DFT results

Formula; Space group; Case; Method; Remark; Result
CdNiC₂O₆; R3̄; neutral Cd vacancy, 40-atom supercell; r2SCAN+rVV10; -; "net magnetic moment of the simulation cell (spin only) 6 Bohr magnetons; largest atomic spin magnetic moment 1.665 Bohr magnetons"
orthorhombic perovskite ZnGeO₃; -; Ag-on-Ge substitution, site fraction 1/8; TASK; -; "net magnetic moment of the simulation cell (spin only) 0.999 Bohr magnetons; largest atomic spin magnetic moment 0.304 Bohr magnetons"
Ga5Al2P7; R3m; neutral P vacancy (site 3 of 7), 42-atom cell; DFT (LDA); doubtful; "net magnetic moment of the simulation cell (spin only) 0.002 Bohr magnetons; largest atomic spin magnetic moment 0.000 Bohr magnetons"
KV3O8; P21/m; Ba substituting for K, 1 in 4; vdW-DF-C09; -; "net magnetic moment of the simulation cell (spin only) 0.997 Bohr magnetons; largest atomic spin magnetic moment 0.472 Bohr magnetons"
Cs₂AgAuCl₂Br₄; I4/mmm; S-on-Cl substitution, site fraction 1/8; hybrid DFT (HSE06); -; net magnetic moment of the simulation cell (spin only) 1 Bohr magnetons
KMgCl3; P4/mbm; neutral Cl vacancy (4-fold site), 40-atom cell; TASK; -; "net magnetic moment of the simulation cell (spin only) 1 Bohr magnetons; largest atomic spin magnetic moment 0.036 Bohr magnetons"
2H-AgNiO₂; P6₃/mmc; neutral O vacancy, 32-atom supercell; r2SCAN+rVV10; -; net magnetic moment of the simulation cell (spin only) 8 Bohr magnetons
BiInMn₂O₆; R3; Co-on-Mn substitution (site 1 of 2), site fraction 1/8; DFT-PBEsol; -; "net magnetic moment of the simulation cell (spin only) 28 Bohr magnetons; largest atomic spin magnetic moment 3.523 Bohr magnetons"